Calculated properties

When tetragonal Sr3CdIn2 (space group P4/mmm) is calculated with r2SCAN, the N(E) within ~0.2 eV of EF is 0.584 states/eV per atom, the free-carrier plasma energy averaged over all directions is 5.070 eV, the bare in-plane plasma frequency ωp,ab is 5.132 eV, the Drude plasma frequency for light polarized along c is 4.943 eV, the orientationally averaged ρλ figure of merit is 15.04 10⁻¹⁶ Ω m² and the ab-plane ρ × λ is 14.59 10⁻¹⁶ Ω m².